Simulation summary

Compound; Case; Functional; Bi–F distance [Å]
gaseous BiF⁻; doublet, anion of: bismuth monofluoride; ωB97X-D3(BJ); 2.121
gaseous BiF; name: bismuth monofluoride; ωB97X-D3(BJ); 2.025